Calculated properties

Within r2SCAN meta-GGA, the (100) Ta₆Nb₅ surface in C2/m, monoclinic (5.9 Å thick) is found to have an E_vac − EF of 3.55 eV.
Within DFT-LDA, the (010) Cu₂NiO₃ surface in Pmmn, orthorhombic (9.3 Å thick) (remark: not the ground state; doubtful) is found to have an E_vac − EF of 5.12 eV.
Within r2SCAN-L, the (110) CaSc₄Ga₅ surface in P4/mmm, tetragonal (9.5 Å thick) is found to have an E_vac − EF of 3.59 eV.
Within DFT (PBEsol), the (100) Ba₄Sr₄Ca₅ surface in I4/m, tetragonal (7.4 Å thick) is found to have an E_vac − EF of 2.41 eV.
the (101̄0) YScPt surface in P6̄2m, hexagonal (6.1 Å thick) was studied in r2SCAN meta-GGA, where its E_vac − EF equals 2.98 eV.
Within r2SCAN meta-GGA, a film with its surfaces parallel to the (110) planes of CaY₂Ru (about 10 Å thick, orientation given in the ordered crystal's axes, with barium in place of the outermost calcium) is found to have an E_vac − EF of 2.53 eV.
Within DFT (PBEsol), the (110) Ta₅Ru surface in P4/mmm, tetragonal (4.5 Å thick) is found to have an E_vac − EF of 4.55 eV.
the (001) YRuSn₂ surface in Cmcm, orthorhombic (3.7 Å thick) was studied in MS0, where its E_vac − EF equals 4.14 eV.